Computed values

At the r2SCAN level, the (010) surface of IrCo in Pnma (8.4 Å film) shows a calculated bandgap of 0.0 eV.
According to HSE06, MoMnGaC in P-3m1 has a calculated bandgap of 0.0 eV.
According to r2SCAN, AlInGa3P5 in Cm has a calculated bandgap of 1.9 eV.
According to HSE06, a (100) film of Na3CrO4 (about 10 Å thick (on the ordered crystal's own axes), with S for the outermost O) (remark: doubtful) has a calculated bandgap of 1.6 eV.
At the HSE06+D3 level, a freestanding sheet of monoclinic InSeF in C2/m, No. 12 (2L) shows a calculated bandgap of 2.6 eV.
At the HSE06 level, a monoclinic In2Se(1 1 0) slab in C2/m, No. 12 (7.8 Å slab) shows a calculated bandgap of 0.0 eV.
According to HSEsol, orthorhombic ScIn2N3 in Immm, No. 71 has a calculated bandgap of 1.9 eV.
According to MVS, a trigonal Fe2Co3Ge(10-10) slab in P-3m1, No. 164 (13.8 Å slab) has a calculated bandgap of 0.0 eV.